First-principles data

At the r²SCAN level, ErCu(TeO₃)₂Cl [P2₁/c] shows a net moment of the non-4f electrons of 0.00 μB per formula unit. At the r²SCAN level, Dy₃Fe₂Si₃ [Cmcm] shows a net moment of the non-4f electrons of 0.00 μB per formula unit. At the r2SCAN+U level, NdFeO3 [Pnma] shows a net moment of the non-4f electrons of 0.00 μB per formula unit. According to r2SCAN+U, PrFeO₃ [Pnma] has a net moment of the non-4f electrons of 0.00 μB per formula unit. At the r²SCAN level, TbCu(SO4)(OH)3 [Pnma] shows a net moment of the non-4f electrons of 1 μB per formula unit and a magnetisation excluding the 4f contribution of 0.085 T. According to r²SCAN, NdCr₂B₆ [Immm] has a net moment of the non-4f electrons of 0.00 μB per formula unit. At the r²SCAN level, TbMnGe [Pnma] shows a net moment of the non-4f electrons of 0.00 μB per formula unit. According to r²SCAN, NaPrCu₂F₈ [I422] has a net moment of the non-4f electrons of 0.00 μB per formula unit. According to r2SCAN+U, Ba₂PrWO₆ [C2/m] has a net moment of the non-4f electrons of 0.00 μB per formula unit. At the r²SCAN level, Ho₂FeGa₈ [P4/mmm] shows a net moment of the non-4f electrons of 0.00 μB per formula unit. According to r2SCAN+rVV10, Tb₇NiI₁₂ [R3̄] has a net moment of the non-4f electrons of 0.00 μB per formula unit. According to r²SCAN, Nd₆PuO₁₂ [R3̄] has a net moment of the non-4f electrons of 2 μB per formula unit and a magnetisation excluding the 4f contribution of 0.078 T. According to r²SCAN, Dy₂Co₃Ge₅ [C2/c] has a net moment of the non-4f electrons of 1.01 μB per formula unit, a magnetisation excluding the 4f contribution of 0.074 T and a percentage spin polarisation at EF without 4f moments of -6. According to r²SCAN, Ba₄Sm₂Cu₂O₉ [P4̄n2] has a net moment of the non-4f electrons of 0.00 μB per formula unit. At the r²SCAN level, Nd₅Ga₃ [I4/mcm] shows a net moment of the non-4f electrons of 1.22 μB per formula unit, a magnetisation excluding the 4f contribution of 0.063 T and a percentage spin polarisation at EF without 4f moments of 6. At the r2SCAN+U level, ErCrO₃ [Pnma] shows a net moment of the non-4f electrons of 0.00 μB per formula unit. At the r²SCAN level, Pr₂Co₅B₂ [Cmcm] shows a net moment of the non-4f electrons of 0.00 μB per formula unit. At the r²SCAN level, ErMn₂ [Cmcm] shows a net moment of the non-4f electrons of 0.00 μB per formula unit. According to r²SCAN, Pm6BiO12 [R-3] (remark: 4f levels left out) has a net moment of the non-4f electrons of 1 μB per formula unit, a magnetisation excluding the 4f contribution of 0.040 T and a percentage spin polarisation at EF without 4f moments of -100. According to r²SCAN, Er2Ni3B6 [Cmmm] has a net moment of the non-4f electrons of 0.52 μB per formula unit, a magnetisation excluding the 4f contribution of 0.054 T and a percentage spin polarisation at EF without 4f moments of 15. According to r²SCAN, Er₂Mn₁₂P₇ [P6̄] has a net moment of the non-4f electrons of 0.00 μB per formula unit. At the r2SCAN+rVV10 level, K₃Tm₃US₈ [R3̄m] shows a net moment of the non-4f electrons of 0.00 μB per formula unit. According to r²SCAN, NdMnGe [P4/nmm] has a net moment of the non-4f electrons of 0.00 μB per formula unit. At the r²SCAN level, Ho₅Co₂Bi [I4/mcm] shows a net moment of the non-4f electrons of 0.00 μB per formula unit. At the r²SCAN level, Dy8CoGa3 [P63mc] shows a net moment of the non-4f electrons of 0.00 μB per formula unit. According to r²SCAN, Pr2Sc3Si4 [Pnma] has a net moment of the non-4f electrons of 0.00 μB per formula unit. At the r2SCAN+rVV10 level, Tm₆CoBi₂ [P6̄2m] shows a net moment of the non-4f electrons of 3.14 μB per formula unit, a magnetisation excluding the 4f contribution of 0.16 T and a percentage spin polarisation at EF without 4f moments of 43. At the r2SCAN+rVV10 level, Cs₂Nd₂PaS₆ [C2/m] shows a net moment of the non-4f electrons of 1 μB per formula unit and a magnetisation excluding the 4f contribution of 0.032 T. According to r²SCAN, Ho3Co2Ge3 [Cmcm] has a net moment of the non-4f electrons of 0.00 μB per formula unit. At the r²SCAN level, Sm-type Ho shows a net moment of the non-4f electrons of 0.00 μB per formula unit. According to r²SCAN, SmCoGe [Pnma] has a net moment of the non-4f electrons of 0.00 μB per formula unit. At the r²SCAN level, Pr₆Fe₁₃Au [I4/mcm] shows a net moment of the non-4f electrons of 0.00 μB per formula unit.